Calculated properties

the reaction Mo(CH2CHCH2)Cp(CO)2* → Mo(CH2CHCH2)Cp(CO)* + CO* on Mo(110) precovered with 1.1 (Cp) per nm², 1.75 nm² cell
functional: r2SCAN+rVV10//rev-vdW-DF2
remark: the same calculation in rev-vdW-DF2 missed its lab check on clean surfaces' barriers
ETS relative to the gas-phase reactant: -5.45 eV
TS energy shift, covered minus clean surface, gas-referenced: -0.12 eV

reaction Rh(C2H4)2(Cp)* → Rh(C2H4)(Cp)* + C2H4* on Rh(111) precovered with 10.2 O per nm², 1.57 nm² cell
functional: r2SCAN+rVV10//rev-vdW-DF2
remark: the same calculation in rev-vdW-DF2 missed its lab check on clean surfaces' barriers; any barrier to entering the layer is left out; the slab's lower magnetic state isn't used
ETS relative to the gas-phase reactant: -0.94 eV

reaction Ru(cymene)(tmm)* → Ru(cymene)* + tmm* on Ru(0001), cymene: p-cymene, tmm: trimethylenemethane
functional: RPBE//rev-vdW-DF2
remark: the path may rise further; only an estimate, as no saddle converged
ETS relative to the gas-phase reactant: 2.12 eV

dissociation of adsorbed SiI2 into adsorbed SiI and I on the Ni/Si-terminated NiSi(111) surface
functional: r2SCAN+rVV10//rev-vdW-DF2
remark: the same calculation in rev-vdW-DF2 missed its lab check; the saddle has no imaginary mode on a rigid slab; the surface itself rearranges; the barrier may be too low, as DFT didn't follow the whole path
ETS relative to the gas-phase reactant: -3.33 eV

Cl abstraction from SiCl3N(C(CH3)(NCH3))(CH3)* by the Si-terminated CoSi2(111) surface to give SiCl2N(C(CH3)(NCH3))(CH3)* and Cl*
functional: rev-vdW-DF2
remark: this method missed its lab check; the saddle is mainly another motion than the bond's breaking
ETS relative to the gas-phase reactant: 0.16 eV

dissociation of SiH2Cl2* into SiHCl2* and H* on the Si-terminated C54 TiSi2(111) surface precovered with 8.8 Br atoms/nm², 1.36 nm² cell
functional: optB88-vdW//rev-vdW-DF2
remark: the same calculation in rev-vdW-DF2 missed its lab check on clean surfaces' barriers; the layer has a lower arrangement that the search missed; the surface itself rearranges; counts from the reactant's rearranged layer; the top may be too high, as its layer is in a higher form than the reactant's; the search may have missed a lower arrangement of the layer; may include a further rebuilding of the surface; the layer is metastable
ETS relative to the gas-phase reactant: 1.51 eV

SiH3N(C(CH3)(NCH3))(CH3)* → Me-amd* + SiH3* on the Ir(111) surface, Me-amd: N,N'-dimethylacetamidinate
functional: optB88-vdW//rev-vdW-DF2
remark: the same calculation in rev-vdW-DF2 missed its lab check; it probably has a faster way to split; only an estimate, as no saddle converged; a reactant or product has no intact minimum
ETS relative to the gas-phase reactant: -0.58 eV

dissociation of adsorbed SiCl3N(CH3)2 into adsorbed SiCl2N(CH3)2 and Cl on the Co/Si-terminated CoSi(100) surface
functional: optB88-vdW//rev-vdW-DF2
remark: the same calculation in rev-vdW-DF2 missed its lab check; DFT didn't follow the whole path
ETS relative to the gas-phase reactant: -0.83 eV